Compound	Symmetry	System	Functional	Remark	Formation energy E_f [eV]
Sn2TiZr2Se10	C2/m	neutral titanium on the zirconium site, 30-atom supercell, referenced to the pure elements	HSE06+D3(BJ)	doubtful: it includes the strain energy of another functional's geometry	1.0